Computed values

transition-state theory on RPBE//r2SCAN+rVV10 predicts that the reaction O-H* + O-Al(OH)2* → (O)2Al(OH)* + H2O (condensation; following O-H* + AlMe3 → O-AlMe2* + CH4 and then O-AlMe2* + H2O → O-AlMe(OH)* + CH4 and then O-AlMe(OH)* + H2O → O-Al(OH)2* + CH4; the grafted Al is bonded to one O and one OH of the surface) on amorphous SiO2 with 4.1 × 10¹⁴ OH groups/cm² (1.45 nm² cell) (remark: not checked against measurements; one patch of a glass that a learned potential made; the products lie above the transition state) has a log_10 of the elementary rate constant k in s⁻¹ for passage over the barrier at T = 100 °C of 5.3, a log_10 of the elementary rate constant k in s⁻¹ for passage over the barrier at T = 200 °C of 6.8, a log_10 of the elementary rate constant k in s⁻¹ for passage over the barrier at T = 300 °C of 7.8 and a log_10 of the elementary rate constant k in s⁻¹ for passage over the barrier at T = 400 °C of 8.5. transition-state theory on r2SCAN+rVV10 predicts that the reaction N-H* + PO(OMe)3 → N-PO(OMe)2* + MeOH (first ligand exchange) on β-Si3N4(0001) with respective NH2 and NH surface densities of 6.0 and 6.0 nm⁻² (1.50 nm² cell) (remark: this method missed its lab check on barriers) has a log10 k for the surface reaction of the adsorbed reactant (k in s⁻¹, 100 °C) of -9.3, a log10 k for the surface reaction of the adsorbed reactant (k in s⁻¹, 200 °C) of -4.8, a log10 k for the surface reaction of the adsorbed reactant (k in s⁻¹, 300 °C) of -1.9 and a log10 k for the surface reaction of the adsorbed reactant (k in s⁻¹, 400 °C) of 0.2. transition-state theory on RPBE//r2SCAN+rVV10 predicts that the reaction F* + H* → HF(g) (recombinative desorption) at the two atoms of one dimer (Ge-F and Ge-H) on otherwise H-terminated Ge(001)-(2×1) (2.56 nm² cell) (remark: r2SCAN+rVV10 missed its lab check on barriers) has a log10 of the rate coefficient for crossing the barrier, in s⁻¹, at 300 °C of -0.5, a log10 of the rate coefficient for crossing the barrier, in s⁻¹, at 400 °C of 1.5 and a log10 of the rate coefficient for crossing the barrier, in s⁻¹, at 500 °C of 3.0. transition-state theory on RPBE//r2SCAN+rVV10 predicts that the etch step (*Si)2SiBr2 → the surface without it + SiBr2(g) (SiBr2 leaving; once the site has reacted with 1 HBr) on H-covered Si(111) with one adatom bound to each topmost Si (1.15 nm² cell) (remark: r2SCAN+rVV10 missed its lab check on barriers; the saddle may be that of another motion) has a log10 rate constant for passage through the transition state (s⁻¹, T = 25 °C) of -14.7, a log10 rate constant for passage through the transition state (s⁻¹, T = 250 °C) of -2.1 and a log10 rate constant for passage through the transition state (s⁻¹, T = 600 °C) of 4.7.